HSE06-D3(BJ)//r2SCAN+rVV10 gives the etch step (*N)2Si(OH)2 + HCOOH(g) → (*N)Si(OCHO)(OH)2 + *NH (HCOOH breaking the Si-N back bond; once the site has reacted with 1 H2O; the site also has a dative bond to *NH2) on β-phase Si3N4(0001) with mixed surface termination, 6.0 NH2 plus 6.0 NH per nm² (cell area 1.50 nm²) (remark: r2SCAN+rVV10 missed its lab check on barriers) an activation energy from the adsorbed state of 3.13 eV, a transition-state energy relative to the separated reactants of 2.40 eV and an E_b,rev of 3.22 eV.
rev-vdW-DF2//r2SCAN+rVV10 predicts that the reaction O-SiH2(NEt2)* → O-SiH3* + EtN=CHMe (β-hydride elimination; following O-H* + SiH2(NEt2)2 → O-SiH2(NEt2)* + HNEt2; the grafted Si is bonded to one O of the surface) on amorphous SiO2 with 4.1 OH groups per square nanometer (surface supercell of 1.45 nm²) (remark: not checked against measurements; one patch of a glass that a learned potential made) has an E_a of 2.59 eV and an activation energy of the reverse reaction starting from the adsorbed products of 1.36 eV.
RPBE//r2SCAN+rVV10 gives the etch step (*Si)2SiCl2 → the surface without it + SiCl2(g) (SiCl2 leaving; once the site has reacted with 1 HCl) on mono-Cl-terminated Si(100)-(2×1) (one Cl bonded to each dimer atom) (cell area 1.18 nm²) (remark: r2SCAN+rVV10 missed its lab check on barriers; includes the strain of a crowded layer) an E_a of 1.71 eV, an E_a,rev (from the adsorbed products) of 0.13 eV and an overall activation energy with desorption included, taken as the largest climb from any state to a later one of 1.71 eV.
HSE06-D3(BJ)//r2SCAN+rVV10 with a ωB97M-V cluster correction predicts that the reaction BH3(g) → BH2* + H* (dissociative adsorption) at two bonded surface atoms (bare Ge and bare Ge) on otherwise H-terminated Si(110) (surface supercell of 1.25 nm²) (remark: r2SCAN+rVV10 missed its lab check on barriers) has an activation energy from the adsorbed state of 0.01 eV, a transition-state energy relative to the separated reactants of -1.11 eV and an energy barrier of the reverse step of 0.38 eV.